Simulation summary

* SrGa2Sb2O7 (space group R32): r2SCAN+rVV10 crystallographic density Dx 4.85 g/cm³, decomposition energy (negative if stable) 53 meV/atom, cohesive energy Ec 4.84 eV atom⁻¹